First-principles data

| crystal | symmetry | theory | result |
|---|---|---|---|
| CuScO₂:Ca ([Ca] = 10^20.4 cm⁻³, growth temperature 950 °C, anion share 0.6, Cu share 1) | - | HSE06 defect energies in mass-action equilibrium | log10 hole carrier concentration (cm-3) 19.49; dopant supersaturation 0.286 eV |
| BaSrAl₄ | Imm2 | r2SCAN | average volume per atom 26 Å^3/atom |
| Na3Cu3Se2S | Cmcm | r²SCAN+rVV10 | heat of formation -0.7 eV atom⁻¹ |
| BaAl4 | I4/mmm | r²SCAN+rVV10 | average volume per atom 23 Å^3/atom |
| Th₇Rh₃ | P6₃mc | r2SCAN | net magnetic moment μ 0.0 Bohr magnetons per atom |
| Tl₃TaSe₄ (thallium tantalum selenide) | I4̄3m | HSE06 | computed band gap 2.9 eV |
| Ca₂YNbO₆ | R3 | r2SCAN | average volume per atom 14 Å^3/atom |
| SnS with 50% SnSe, doped with 10^19.6 cm⁻³ Na, grown at 650 °C with anion share 1 | - | VASP (PBEsol with hybrid band edges) | log10 hole carrier concentration (cm-3) 19.81; decimal logarithm of the compensation charge density in cm⁻³ 15.03; base-10 logarithm of the equilibrium solubility in cm⁻³ 20.42; dopant supersaturation -0.315 eV |
| NaBa4B3N6 | Im-3m | r2SCAN | net magnetic moment μ 0.0 Bohr magnetons per atom |
| ZnTe grown at 900 °C (anion share 0.35) with P at a doping level of 10^17.8 cm⁻³ | - | Our DFT code (r²SCAN) | log10 hole carrier concentration (cm-3) 18.11; acceptor ionization energy E_A 0.0447 eV; dopant supersaturation -1.04 eV |
| Ca₆WH₁₂ | R3̄ | r²SCAN+rVV10 | average volume per atom 13 Å^3/atom |
| Sr2SiSe4 | P21 | r²SCAN+rVV10 | lowest zone-center optical phonon frequency 51 cm-1; top of the phonon spectrum at Γ with the LO–TO correction applied 456 cm-1 |